DFT-LDA predicts that the (11-20) surface of Zn2SeTe in P3m1 (4.1 Å film) has a conduction band minimum below the vacuum level of 3.07 eV.

DFT (PBEsol) gives a (11-20)-oriented CuAgCl2 surface in P3m1, no. 156 (5.9 Å film) a conduction band minimum below the vacuum level of 4.12 eV.

DFT (PBEsol) gives a (11-20)-oriented Al3As2Sb surface in P3m1, no. 156 (6.2 Å film) a conduction band minimum below the vacuum level of 5.10 eV.

r2SCANh predicts that a (010)-oriented hafnium silicate surface in Cmmm, no. 65 (13.0 Å film) has a conduction band minimum below the vacuum level of 5.14 eV.

optB86b-vdW gives a sheet of 3R-MoSe2 in R3m (4 layers) (remark: doubtful) a conduction band minimum below the vacuum level of 4.14 eV.

r2SCAN meta-GGA gives a (001)-oriented beta-TaNO surface in P21/c, no. 14 (5.2 Å film) a conduction band minimum below the vacuum level of 4.52 eV.

r2SCAN+rVV10 gives a (10-10)-oriented AlInCu2O4 surface in P-3m1, no. 164 (5.4 Å film) a conduction band minimum below the vacuum level of 4.10 eV.

HSE06@PBE gives a (11-20)-oriented hexagonal cadmium selenide surface (4.3 Å film) a conduction band minimum below the vacuum level of 3.50 eV. In experiments on CdSe (hexagonal, P63mc), the electron affinity is 4.95 eV.